DFT results

Formula & Space group & Method & Remark & Result \\
\hline
BeSi4O9 & Ccc2 & HSE06 & - & HSE06 conduction-band complexity factor 1; effective mass m* of electrons along the axis of smallest mass from the HSE06 hybrid functional 0.52 m_e; effective mass m* of electrons along the axis of largest mass from the HSE06 hybrid functional 0.53 m_e; minimum same-k energy spacing from the lowest conduction band to the next near the conduction band minimum in HSE06 1.04 eV; assured electron Fermi-surface complexity factor Nv*K* at the HSE06 level 1; assured m*_DOS,e (HSE06) 0.52 m_e \\
GaVO4 & I-4 & HSE06 & - & HSE06 conduction-band complexity factor 0.9; effective mass m* of electrons along the axis of smallest mass from the HSE06 hybrid functional 1.66 m_e; effective mass m* of electrons along the axis of largest mass from the HSE06 hybrid functional 2.21 m_e; minimum same-k energy spacing from the lowest conduction band to the next near the conduction band minimum in HSE06 0.41 eV; assured electron Fermi-surface complexity factor Nv*K* at the HSE06 level 0.9; assured m*_DOS,e (HSE06) 1.89 m_e \\
Sr2Be(SO4)(OH)2F2 & C2 & HSE06 & - & HSE06 conduction-band complexity factor 1; effective mass m* of electrons along the axis of smallest mass from the HSE06 hybrid functional 0.50 m_e; effective mass m* of electrons along the axis of largest mass from the HSE06 hybrid functional 0.59 m_e; minimum same-k energy spacing from the lowest conduction band to the next near the conduction band minimum in HSE06 1.27 eV; assured electron Fermi-surface complexity factor Nv*K* at the HSE06 level 1; assured m*_DOS,e (HSE06) 0.53 m_e \\
ordered Mg0.75Zn0.25O & P63/mmc & HSE06 & - & HSE06 conduction-band complexity factor 1; effective mass m* of electrons along the axis of smallest mass from the HSE06 hybrid functional 0.34 m_e; effective mass m* of electrons along the axis of largest mass from the HSE06 hybrid functional 0.36 m_e; assured electron Fermi-surface complexity factor Nv*K* at the HSE06 level 1; assured m*_DOS,e (HSE06) 0.34 m_e; smallest HSE06 direct gap between the first and second conduction bands near the band edge (up to 5 eV) 3.71 eV \\
SrSiO2(OH)2 & Fdd2 & HSE06 & - & HSE06 conduction-band complexity factor 1; effective mass m* of electrons along the axis of smallest mass from the HSE06 hybrid functional 0.43 m_e; effective mass m* of electrons along the axis of largest mass from the HSE06 hybrid functional 0.47 m_e; minimum same-k energy spacing from the lowest conduction band to the next near the conduction band minimum in HSE06 1.39 eV; assured electron Fermi-surface complexity factor Nv*K* at the HSE06 level 1; assured m*_DOS,e (HSE06) 0.44 m_e \\
johachidolite CaAlB3O7 & - & HSE06 & - & HSE06 conduction-band complexity factor 1; effective mass m* of electrons along the axis of smallest mass from the HSE06 hybrid functional 0.67 m_e; effective mass m* of electrons along the axis of largest mass from the HSE06 hybrid functional 1.15 m_e; minimum same-k energy spacing from the lowest conduction band to the next near the conduction band minimum in HSE06 0.49 eV; assured electron Fermi-surface complexity factor Nv*K* at the HSE06 level 1; assured m*_DOS,e (HSE06) 0.83 m_e \\
Nd2ThO4Te & P4/mmm & HSE06 & without spin-orbit coupling & HSE06 conduction-band complexity factor 2.5; effective mass m* of electrons along the axis of smallest mass from the HSE06 hybrid functional 2.59 m_e; effective mass m* of electrons along the axis of largest mass from the HSE06 hybrid functional 9.63 m_e; minimum same-k energy spacing from the lowest conduction band to the next near the conduction band minimum in HSE06 1.07 eV; assured electron Fermi-surface complexity factor Nv*K* at the HSE06 level 2.5; assured m*_DOS,e (HSE06) 5.67 m_e \\
inverse spinel magnesium orthotitanate & Imma & HSE06 & - & HSE06 conduction-band complexity factor 1.7; effective mass m* of electrons along the axis of smallest mass from the HSE06 hybrid functional 0.79 m_e; effective mass m* of electrons along the axis of largest mass from the HSE06 hybrid functional 11.82 m_e; minimum same-k energy spacing from the lowest conduction band to the next near the conduction band minimum in HSE06 0.62 eV; assured electron Fermi-surface complexity factor Nv*K* at the HSE06 level 1.6; assured m*_DOS,e (HSE06) 2.02 m_e \\
calcite-type indium orthoborate & - & HSE06 & - & HSE06 conduction-band complexity factor 1; effective mass m* of electrons along the axis of smallest mass from the HSE06 hybrid functional 0.41 m_e; effective mass m* of electrons along the axis of largest mass from the HSE06 hybrid functional 0.64 m_e; assured electron Fermi-surface complexity factor Nv*K* at the HSE06 level 1; assured m*_DOS,e (HSE06) 0.47 m_e; smallest HSE06 direct gap between the first and second conduction bands near the band edge (up to 5 eV) 3.43 eV \\
bismuth titanate & I4/mmm & HSE06 & - & HSE06 conduction-band complexity factor 0.9; effective mass m* of electrons along the axis of smallest mass from the HSE06 hybrid functional 0.44 m_e; effective mass m* of electrons along the axis of largest mass from the HSE06 hybrid functional 1.16 m_e; minimum same-k energy spacing from the lowest conduction band to the next near the conduction band minimum in HSE06 0.20 eV; assured electron Fermi-surface complexity factor Nv*K* at the HSE06 level 0.9; assured m*_DOS,e (HSE06) 0.52 m_e \\
Be2GaPN4 & Pc & HSE06 & - & HSE06 conduction-band complexity factor 3.1; effective mass m* of electrons along the axis of smallest mass from the HSE06 hybrid functional 0.46 m_e; effective mass m* of electrons along the axis of largest mass from the HSE06 hybrid functional 0.92 m_e; minimum same-k energy spacing from the lowest conduction band to the next near the conduction band minimum in HSE06 0.05 eV; assured electron Fermi-surface complexity factor Nv*K* at the HSE06 level 2.1; assured m*_DOS,e (HSE06) 0.97 m_e \\
gallium orthoarsenate & I-4 & HSE06 & - & HSE06 conduction-band complexity factor 1; effective mass m* of electrons along the axis of smallest mass from the HSE06 hybrid functional 0.47 m_e; effective mass m* of electrons along the axis of largest mass from the HSE06 hybrid functional 0.52 m_e; assured electron Fermi-surface complexity factor Nv*K* at the HSE06 level 1; assured m*_DOS,e (HSE06) 0.50 m_e; smallest HSE06 direct gap between the first and second conduction bands near the band edge (up to 5 eV) 4.35 eV \\
Ca3CdO4 & Cmmm & HSE06 & - & HSE06 conduction-band complexity factor 1; effective mass m* of electrons along the axis of smallest mass from the HSE06 hybrid functional 0.36 m_e; effective mass m* of electrons along the axis of largest mass from the HSE06 hybrid functional 0.37 m_e; minimum same-k energy spacing from the lowest conduction band to the next near the conduction band minimum in HSE06 1.66 eV; assured electron Fermi-surface complexity factor Nv*K* at the HSE06 level 1; assured m*_DOS,e (HSE06) 0.36 m_e \\
strontium dicarbide-II & C2/c & HSE06 & - & HSE06 conduction-band complexity factor 1.3; effective mass m* of electrons along the axis of smallest mass from the HSE06 hybrid functional 0.37 m_e; effective mass m* of electrons along the axis of largest mass from the HSE06 hybrid functional 1.49 m_e; assured electron Fermi-surface complexity factor Nv*K* at the HSE06 level 1.3; assured m*_DOS,e (HSE06) 0.58 m_e; smallest HSE06 direct gap between the first and second conduction bands near the band edge (up to 5 eV) 3.20 eV \\
zinc silicate phase III & - & HSE06 & - & HSE06 conduction-band complexity factor 1; effective mass m* of electrons along the axis of smallest mass from the HSE06 hybrid functional 0.38 m_e; effective mass m* of electrons along the axis of largest mass from the HSE06 hybrid functional 0.41 m_e; minimum same-k energy spacing from the lowest conduction band to the next near the conduction band minimum in HSE06 1.68 eV; assured electron Fermi-surface complexity factor Nv*K* at the HSE06 level 1; assured m*_DOS,e (HSE06) 0.39 m_e \\
CaGaB3O7 & Cmme & HSE06 & - & HSE06 conduction-band complexity factor 1; effective mass m* of electrons along the axis of smallest mass from the HSE06 hybrid functional 0.58 m_e; effective mass m* of electrons along the axis of largest mass from the HSE06 hybrid functional 0.63 m_e; minimum same-k energy spacing from the lowest conduction band to the next near the conduction band minimum in HSE06 1.04 eV; assured electron Fermi-surface complexity factor Nv*K* at the HSE06 level 1; assured m*_DOS,e (HSE06) 0.59 m_e \\
dibasic strontium phosphate & P-1 & HSE06 & - & HSE06 conduction-band complexity factor 1; effective mass m* of electrons along the axis of smallest mass from the HSE06 hybrid functional 0.45 m_e; effective mass m* of electrons along the axis of largest mass from the HSE06 hybrid functional 0.50 m_e; minimum same-k energy spacing from the lowest conduction band to the next near the conduction band minimum in HSE06 1.09 eV; assured electron Fermi-surface complexity factor Nv*K* at the HSE06 level 1; assured m*_DOS,e (HSE06) 0.47 m_e \\
ilmenite-type cadmium metagermanate & - & HSE06 & - & HSE06 conduction-band complexity factor 1; effective mass m* of electrons along the axis of smallest mass from the HSE06 hybrid functional 0.24 m_e; effective mass m* of electrons along the axis of largest mass from the HSE06 hybrid functional 0.25 m_e; assured electron Fermi-surface complexity factor Nv*K* at the HSE06 level 1; assured m*_DOS,e (HSE06) 0.24 m_e; smallest HSE06 direct gap between the first and second conduction bands near the band edge (up to 5 eV) 4.34 eV \\
ilmenite-type zinc metastannate & - & HSE06 & - & HSE06 conduction-band complexity factor 1; effective mass m* of electrons along the axis of smallest mass from the HSE06 hybrid functional 0.24 m_e; effective mass m* of electrons along the axis of largest mass from the HSE06 hybrid functional 0.25 m_e; assured electron Fermi-surface complexity factor Nv*K* at the HSE06 level 1; assured m*_DOS,e (HSE06) 0.24 m_e; smallest HSE06 direct gap between the first and second conduction bands near the band edge (up to 5 eV) 4.07 eV \\
scheelite-type yttrium arsenate & I41/a & HSE06 & - & HSE06 conduction-band complexity factor 1; effective mass m* of electrons along the axis of smallest mass from the HSE06 hybrid functional 0.48 m_e; effective mass m* of electrons along the axis of largest mass from the HSE06 hybrid functional 0.53 m_e; minimum same-k energy spacing from the lowest conduction band to the next near the conduction band minimum in HSE06 1.35 eV; assured electron Fermi-surface complexity factor Nv*K* at the HSE06 level 1; assured m*_DOS,e (HSE06) 0.48 m_e \\
SrCa2CdO4 & R-3m & HSE06 & - & HSE06 conduction-band complexity factor 1; effective mass m* of electrons along the axis of smallest mass from the HSE06 hybrid functional 0.46 m_e; effective mass m* of electrons along the axis of largest mass from the HSE06 hybrid functional 0.70 m_e; minimum same-k energy spacing from the lowest conduction band to the next near the conduction band minimum in HSE06 2.27 eV; assured electron Fermi-surface complexity factor Nv*K* at the HSE06 level 1; assured m*_DOS,e (HSE06) 0.50 m_e \\
strontium hexagallate & P63mc & HSE06 & - & HSE06 conduction-band complexity factor 1; effective mass m* of electrons along the axis of smallest mass from the HSE06 hybrid functional 0.28 m_e; effective mass m* of electrons along the axis of largest mass from the HSE06 hybrid functional 0.31 m_e; minimum same-k energy spacing from the lowest conduction band to the next near the conduction band minimum in HSE06 0.27 eV; assured electron Fermi-surface complexity factor Nv*K* at the HSE06 level 1; assured m*_DOS,e (HSE06) 0.29 m_e \\
MgZn7O8 & P3m1 & HSE06 & - & HSE06 conduction-band complexity factor 1; effective mass m* of electrons along the axis of smallest mass from the HSE06 hybrid functional 0.27 m_e; effective mass m* of electrons along the axis of largest mass from the HSE06 hybrid functional 0.27 m_e; assured electron Fermi-surface complexity factor Nv*K* at the HSE06 level 1; assured m*_DOS,e (HSE06) 0.27 m_e; smallest HSE06 direct gap between the first and second conduction bands near the band edge (up to 5 eV) 4.49 eV \\
Al4Ge3O12 & C2/c & HSE06 & - & HSE06 conduction-band complexity factor 1; effective mass m* of electrons along the axis of smallest mass from the HSE06 hybrid functional 0.39 m_e; effective mass m* of electrons along the axis of largest mass from the HSE06 hybrid functional 0.48 m_e; minimum same-k energy spacing from the lowest conduction band to the next near the conduction band minimum in HSE06 1.44 eV; assured electron Fermi-surface complexity factor Nv*K* at the HSE06 level 1; assured m*_DOS,e (HSE06) 0.41 m_e \\